r²SCAN predicts that LaCdInGaAl4 (P4mm, no. 99) (remark: doubtful: the cell and its end members may not have kept one structure) has an energy of mixing ΔE_mix (reference states: LaCdGa2Al4 and LaCdIn2Al4, both in space group P4/mmm) of 4.571 meV per atom.